First-principles data

## monoclinic MgScNb₂N₄ [P2/m, no. 10], C_N center (next to 2 Mg, 3 Nb and 1 Sc), sublattice concentration 1/16
AM05 results
remark: doubtful: the cells may differ in a second way, such as a distortion that only some of them made, so their differences needn't come from the stated change
D(E) averaged from about 0.4 eV below to about 0.4 eV above EF: 0.215 states/eV per atom

## trigonal Hg₂NbF₆ [P3̄1m, no. 162]
SevenNet-0 (machine-learned potential) results
remark: without LO-TO splitting
ω_max(Γ): 626 1/cm

## tetragonal Ir₂CuZn₅ [I4/mmm, no. 139], Ag_Zn center (next to 2 Cu, 4 Ir and 6 Zn), sublattice concentration 1/20
r²SCAN results
length of lattice vector a: 5.356 Å
c: 7.473 Å
⟨d⟩ from the doped site to its 12 NNs: 2.700 Å
volumetric strain based on volume per atom: 0.816 %

## hexagonal Zr₂SbP [P6₃/mmc, no. 194]
r²SCAN+SOC results
D(E) averaged from about 0.2 eV below to about 0.2 eV above EF: 0.245 states/eV per atom

## HgZn4S3Se2 [Imm2], (100) surface, 7.9 Å film
r²SCAN+SOC results
remark: doubtful: it includes the strain energy of another functional's geometry
specific surface energy: 0.41 J/m²

## MnPt2Zn8 [Immm], (010) surface, 7.0 Å film
r²SCAN results
remark: not the ground state
specific surface energy: 0.91 J/m²

## MoBr2Cl2 [C2/m]
HSE12s results
calculated band-gap energy: 0.00 eV

## trigonal LaScPd₂Ga₂ [P3̄m1, no. 164], (101̄0) slab, 7.7-Å-thick slab
mBEEF results
remark: doubtful: it includes the strain energy of another functional's geometry
specific surface energy: 1.30 J/m²

## orthorhombic CdHg₂STe₂ [Imm2, no. 44]
r²SCAN results
calculated energy of the lowest unoccupied state relative to the highest occupied state: 0.000 eV

## high-pressure orthorhombic FeP₄
HSE results
calculated lowest direct bandgap: 2.182 eV
observed: FeP4 (monoclinic, P21/c): band gap = 0.32 eV (300 K, thermal gap, twice the resistivity activation energy, resistivity vs temperature)

## LiNbO3-type MgTiO3 [R3c]
PBEsol+DMFT results
largest screened d-shell local moment in the paramagnetic phase: 0.024 μB
maximum instantaneous local moment of a d shell: 1.172 μB

## orthorhombic Bi₂TeO₅ [Aem2, no. 39], Zr_Bi center (3-fold site), sublattice concentration 1/8
rVV10 results
ΔE_sub: -4.78 eV